{"formula": "clean (0001) surface of cobalt", "case": "Mo atom (in F5Mo; bonded to 5 F, and to Co of the surface) of reacted MoF6 (split into F5Mo (on Co) and F (on Co)), surface coverage 1.19 nm⁻²", "xc": "r2SCAN ΔSCF on r2SCAN+rVV10 geometries", "remark": "not checked against measurements; other products may be lower; about the mean of a spin-split line; less sure for a transition metal in a compound", "core-level Mo 3d5/2 binding-energy shift (relative to Mo bonded to 6 F in gaseous MoF6, after adding the adsorbate-free surface's work function) [eV]": -8.95, "initial-state part of the Mo 3d5/2 shift (relative to Mo bonded to 6 F in gaseous MoF6, after adding the adsorbate-free surface's work function) [eV]": -4.10, "final-state (screening) part of the Mo 3d5/2 shift (relative to Mo bonded to 6 F in gaseous MoF6, after adding the adsorbate-free surface's work function) [eV]": -4.85}
{"formula": "CCCO adsorbed on Ru(10-15)", "xc": "RPBE//rev-vdW-DF2", "remark": "the same calculation in rev-vdW-DF2 missed its lab check", "formation energy (against CH4(g), H2O(g) and H2(g)) [eV]": 4.57}
{"formula": "Al₀.₈₃Sc₀.₁₇N (wurtzite), Y content 16.7% of cation sites", "case": "fully relaxed, single Al₃₂Sc₈Y₈N₄₈ SQS, single domain", "xc": "HSE06", "remark": "the same calculation in r2SCAN+rVV10 missed its lab check", "piezoelectric constant d33 [pm/V]": 18.5, "piezoelectric constant d31 [pm/V]": -7.2, "piezoelectric constant d15 [pm/V]": -3.6, "piezoelectric constant d33,f of a clamped film (along c) [pm/V]": 10.27}
{"formula": "InGaZnO4", "sg": "P2/m", "case": "Al on Zn's site next to a vacancy of In, Ga and Zn ordered in rows, charge -1, spin 1/2, on the In site with 6 O at a mean 2.19 Å, about Cs symmetry, nucleus: Ga with 5 O at 1.87 to 2.17 Å, 3.7 Å from the atom with the most spin, mean of 2 alike", "xc": "PBEsol on HSE06 geometries", "quadrupole coupling eQVzz/h of ⁶⁹Ga [MHz]": 7.80, "net spin on the atom (in its Voronoi cell) [electrons]": 0.000}